First-principles data

Task: estimate the r²SCAN+rVV10 result for neutral silicon on the germanium site (SiGe) (site 3 of 4) in Ge4SiC (space group P3m1) (24-atom cell).
Answer: density of states within about 0.4 eV of the Fermi energy 0.091 states/eV per atom

Q: What does LDA give for O substituting for N (site 8 of 8) in TaWTi2N4 (space group P3m1) (12.5% O)?
A: The density of states within about 0.4 eV of the Fermi energy is 0.408 states/eV per atom.

Task: estimate the r2SCAN result for antifluorite Rh2As.
Answer: density of states within about 0.4 eV of the Fermi energy 0.361 states/eV per atom

Task: estimate the PBEsol result for neutral boron in an interstitial position (B(i)) in D019 WCo3 (24-atom cell).
Answer: density of states within about 0.4 eV of the Fermi energy 0.810 states/eV per atom, spin polarization near the Fermi level -2.93 %, cell spin magnetic moment 2.139 μ_B and largest on-site spin moment 0.184 μ_B

Q: What does GFN1-xTB (tight binding) give for a neutral germanium monovacancy (VGe) (site 4 of 5) in ordered Sn0.125Ge0.625Si0.25 (space group P3m1) (32-atom cell)?
A: The density of states within about 0.4 eV of the Fermi energy is 0.285 states/eV per atom.

Q: What does rev-vdW-DF2 give for N substituting for S (site 4 of 4) in TaWS4 (space group P-3m1) (1 in 24)?
A: The density of states within about 0.4 eV of the Fermi energy is 0.332 states/eV per atom.

Task: estimate the PBE result for TiIrO4 (space group Cmmm).
Answer: density of states within about 0.4 eV of the Fermi energy 0.380 states/eV per atom

Q: What does LDA give for MgCu2-type SrAl2 (space group Fd-3m)?
A: The density of states within about 0.4 eV of the Fermi energy is 0.501 states/eV per atom.

Q: What does PBEsol give for rhodium aluminide (space group R-3m) (remark: doubtful)?
A: The density of states within about 0.4 eV of the Fermi energy is 0.300 states/eV per atom.

Task: estimate the LAK result for Hf2CN (space group R-3m) (under -0.5% of biaxial strain in the (0001) plane ({111} on the underlying cubic axes)).
Answer: density of states within about 0.4 eV of the Fermi energy 0.209 states/eV per atom

Q: What does PBEsol+D3(BJ) give for lead at the antimony position (PbSb) in SbI4 (space group Imma) (1 in 6)?
A: The density of states within about 0.4 eV of the Fermi energy is 0.647 states/eV per atom.

Q: What does r2SCAN give for Ga3Te4 (space group Fd-3m)?
A: The density of states within about 0.4 eV of the Fermi energy is 0.282 states/eV per atom.